Within r²SCAN, ordered Hf2Ge0.5Si0.5 (P4/mcc, no. 124) (remark: doubtful) is found to have a density of states within about 0.4 eV of the Fermi energy of 0.362 states/eV per atom. TaTiNi10 (C2/m) was studied in PBEsol, where its calculated Eg equals 0.00 eV.